N-wollastonite (NO2SiY) in No. 15, N_{O}, 8f site at (0.16, 0.48, 0.7), most favorable growth conditions for the defect by r²SCAN with HSE06 band edges (remark: By its imaginary polar vibration the perfect crystal would distort at 0 K, and these numbers are for the undistorted form) => formation energy in the 0 charge state with the Fermi level at the valence band maximum 2.39 eV
Cu2MoO4 in Fddd, Nb on Mo's site, in the growth that favours it most by r²SCAN with HSE06 band edges (remark: further charges may be stable) => formation energy in the -1 charge state with the Fermi level at the valence band maximum 2.00 eV